Computed values

Within r²SCAN+rVV10, an isolated Au adatom on fully H-terminated diamond(111), one H per top C atom is found to have a distance to the nearest H atom (at the easiest hop's saddle) of 1.90 Å, a height above the clean surface's outermost atom (at the easiest hop's saddle) of 1.89 Å, a Bader charge (at the easiest hop's saddle) of -0.18 e and a magnitude of its Hirshfeld spin moment (at the easiest hop's saddle) of 0.70 μB.